DFT results

Cs₂WO₂Cl₂F₂ in Imm2 by r2SCAN → average volume per atom 23.7 Å^3/atom
TiPo₂O₆ in Pbcn by HSE06 → average volume per atom 13.0 Å^3/atom